With r2SCAN+U, we obtain for vanadium(III) oxyfluoride (VOF) in Pnma a V magnetic moment of 1.60 μ_B.
With r2SCAN+rVV10, we obtain for C10H12F6FeN4O6S2 in P-1 a Fe magnetic moment of 3.49 μ_B.
With r²SCAN, we obtain for Al4Rh5Ni in P4/mmm a Ni magnetic moment of 1.11 μ_B.
With r2SCAN+U, we obtain for RhCoLa2O6 in P2_1/c a Co magnetic moment of 2.61 μ_B and a Rh magnetic moment of 0.54 μ_B.
Calculations on La4MgCo in C2/c with r²SCAN yield a Co magnetic moment of 0.91 μ_B.
With r²SCAN, we obtain for VCoKS3 in P2_1/m a Co magnetic moment of 2.04 μ_B and a V magnetic moment of -1.34 μ_B.
With r²SCAN, we obtain for Pt8Rh2Cr in C2/m a Cr magnetic moment of -3.01 μ_B and a Rh magnetic moment of 0.88 μ_B.
Calculations on Mo2EuRbO8 in P4/nnc with r²SCAN yield a Eu magnetic moment of 5.98 μ_B.
With r²SCAN, we obtain for MgNiIr in Imma an Ir magnetic moment of 0.05 μ_B.
Calculations on AmLaLiSbO6 in P-1 with r²SCAN yield an Am magnetic moment of 5.44 μ_B.
With r2SCAN+U, we obtain for Mg6VO8 in Fm-3m a V magnetic moment of 0.80 μ_B.
With r²SCAN, we obtain for Sc4La5 in I4/mmm a Sc magnetic moment of 0.41 μ_B.
With r2SCAN+U, we obtain for PuTa3O10 in Fddd a Pu magnetic moment of 2.53 μ_B.
Calculations on PaHSeBr in R3m with r2SCAN+rVV10 yield a Pa magnetic moment of 0.74 μ_B and a Se magnetic moment of -0.03 μ_B.
With r2SCAN+U, we obtain for Ba2La3Cu2CmO10 in Amm2 a Cm magnetic moment of 6.33 μ_B.
Calculations on Bi2RhSc6 in P-62m with r²SCAN yield a Rh magnetic moment of 0.16 μ_B.